Simulation summary

formula	case	theory	remark	molecular adsorption energy (negative if bound) [eV]
Ru (0001), bare	tricarbonyl(trimethylenemethane)ruthenium adsorbed on a full inhibitor layer of benzoic acid (bound by PhCOOH → C7H5O2* + ½ H2; 1.9 per nm²), in-plane cell area 1.57 nm²	optB88-vdW//r2SCAN+rVV10	not checked against measurements	-0.73